Si adatom on a freestanding 1T-phase SnS$_2$ monolayer | HSE06 (remark: the same atoms are lower as another defect; such sites, shapes and spins missed their lab check) | perpendicular height of the Si atom above the sheet's outermost atomic plane for q = +1 0.22 angstrom | Bader charge on Si (q = +1) 1.42 e | total spin magnetization for charge state 0 0.0 μB | shortest Si–S bond length, charge state 0 2.52 angstrom | perpendicular height of the Si atom above the sheet's outermost atomic plane for q = 0 0.70 angstrom | Bader charge on Si (q = 0) 0.83 e
silicon adatom on free-standing single-layer phosphorene | HSE06 (remark: such sites, shapes and spins missed their lab check) | perpendicular height of the Si atom above the sheet's outermost atomic plane for q = 0 1.27 angstrom | Bader charge on Si (q = 0) 1.11 e